DFT results

At the r2SCAN meta-GGA level, Na2MnH2O in Cc shows a crystal density of 2.38 g/cm³ and a crystal binding energy relative to isolated atoms of 2.97 eV atom⁻¹.
At the r2SCAN+rVV10 level, Gd3CCl4 in P3m1 (remark: the magnetic order is undecided) shows a magnetic moment per atom of 2.75 Bohr magnetons per atom.
According to r2SCAN meta-GGA, Rb2Ba2Bi4O11 in Pmm2, #25 has a magnetic moment per atom of 0.00 Bohr magnetons per atom.
According to HSE06 hybrid DFT, RbNa(NO3)2 in Cm, #8 has a calculated band-gap energy of 4.97 eV.